Calculated properties

r2SCAN+rVV10 predicts that WCl5 adsorbed on a full inhibitor layer of (dimethylamino)trimethylsilane (bound by SiMe3(NMe2) → SiC5H14N* + ½ H2; 2.0 per nm²), less one molecule per cell, on clean W(110) (in-plane cell area 1.48 nm²) has a closest approach of the molecule's Cl to any surface W atom of 2.46 Å, a closest W···W contact between the adsorbed molecule and the surface of 2.65 Å, a precursor W height above the top non-hydrogen atom of the undisturbed layer of -2.7 Å and a net molecular charge in the adsorbed state (Bader partitioning) of -2.00 e.